{"compound": "NCC⁺ + N + 2e⁻ channel in electron ionization of gaseous C2N2", "system": "parent molecule: cyanogen", "method": "ωB97M-V//ωB97X-D3(BJ)", "thermochemical threshold energy at 0 K [eV]": 19.51}
{"compound": "the gas-phase dissociative electron attachment e⁻ + MoFCl5 → MoCl5 + F⁻", "method": "B2GP-PLYP-D3(BJ)//ωB97X-D3(BJ)", "remark": "not checked against measurements", "thermochemical threshold energy at 0 K [eV]": -0.36}
{"compound": "dissociative electron ionisation of an isolated HfI molecule (products: Hf, I⁺, 2 e⁻)", "method": "PBE0-D3(BJ)//ωB97X-D3(BJ)", "remark": "not checked against measurements; includes a large, rough spin-orbit shift; an atom's spin-orbit lowering may be too small", "thermochemical threshold energy at 0 K [eV]": 13.82}
{"compound": "the gas-phase dissociative electron attachment e⁻ + (SiMeCl2)2 → CH3SiClSiCl2CH3⁻ + Cl", "system": "parent molecule: 1,1,2,2-tetrachloro-1,2-dimethyldisilane", "method": "B2GP-PLYP-D3(BJ)//ωB97X-D3(BJ)", "remark": "not checked against measurements", "thermochemical threshold energy at 0 K [eV]": 2.43}
{"compound": "gas-phase dissociative ionization e⁻ + PhEt → Ph + C2H5⁺ + 2 e⁻", "system": "parent molecule: ethylbenzene", "method": "CCSD(T)//ωB97X-D3(BJ)", "thermochemical threshold energy at 0 K [eV]": 12.44}
{"compound": "the gas-phase dissociative ionization e⁻ + AlH3(NHMe2) → AlH3⁺ + HNMe2 + 2 e⁻", "method": "ωB97M-V//ωB97X-D3(BJ)", "remark": "not checked against measurements", "thermochemical threshold energy at 0 K [eV]": 11.71}
{"compound": "gas-phase ion-pair formation e⁻ + RuMeCl3 → RuCl3⁻ + CH3⁺ + e⁻", "method": "ωB97M-V//ωB97X-D3(BJ)", "remark": "not checked against measurements; a ground state's spin is unsure", "thermochemical threshold energy at 0 K [eV]": 7.92}
{"compound": "gas-phase ion-pair formation e⁻ + Ir(iPr-amd)(CO) → Ir(iPr-amd)⁻ (rearranged) + CO⁺ + e⁻", "system": "iPr-amd: N,N'-diisopropylacetamidinato", "method": "r²SCAN-D4//ωB97X-D3(BJ)", "remark": "not checked against measurements; includes a large, rough spin-orbit shift; a ground state's spin is unsure", "thermochemical threshold energy at 0 K [eV]": 16.58}
{"compound": "the gas-phase dissociative electron attachment e⁻ + GaMe(NMe2) → Ga(NMe2) + CH3⁻", "method": "PBE0-D3(BJ)//ωB97X-D3(BJ)", "remark": "not checked against measurements", "thermochemical threshold energy at 0 K [eV]": 1.21}
{"compound": "gas-phase dissociative electron attachment e⁻ + VCp2 → VCp⁻ + Cp", "method": "r²SCAN-D4//ωB97X-D3(BJ)", "remark": "not checked against measurements; a ground state's spin is unsure", "thermochemical threshold energy at 0 K [eV]": 4.40}
{"compound": "gas-phase dissociative ionization e⁻ + Nb(NEt2) → Nb⁺ + NEt2 + 2 e⁻", "method": "ωB97M-V//ωB97X-D3(BJ)", "remark": "not checked against measurements; unsure, as CCSD(T) disagrees; an atom's spin-orbit lowering may be too small", "thermochemical threshold energy at 0 K [eV]": 9.87}
{"compound": "gas-phase dissociative electron attachment e⁻ + SnMe → Sn + CH3⁻", "method": "ωB97M-V//ωB97X-D3(BJ)", "remark": "not checked against measurements; an atom's spin-orbit lowering may be too small", "thermochemical threshold energy at 0 K [eV]": 2.21}